{"formula": "Ag₃Po₂Cl₂", "sg": "C2/m", "xc": "r²SCAN+rVV10", "V_zz at the Po nucleus [×10²¹ V/m²]": 96.7, "polonium electric field gradient (EFG) asymmetry parameter": 0.75, "V_zz at the Cl nucleus [×10²¹ V/m²]": 5.16, "chlorine electric field gradient (EFG) asymmetry parameter": 0.66, "magnitude of the Cl quadrupole coupling constant [MHz]": 10.2, "Cl NQR frequency ν_NQR (highest line) [MHz]": 5.45}
{"formula": "FeCoSi", "sg": "P6̄2m", "xc": "r2SCAN meta-GGA", "V_zz at the Fe nucleus [×10²¹ V/m²]": 1.27, "iron electric field gradient (EFG) asymmetry parameter": 0.58, "V_zz at the Co nucleus [×10²¹ V/m²]": -0.72, "cobalt electric field gradient (EFG) asymmetry parameter": 0.00, "magnitude of the Co quadrupole coupling constant [MHz]": 7.29, "Co NQR frequency ν_NQR (highest line) [MHz]": 1.56}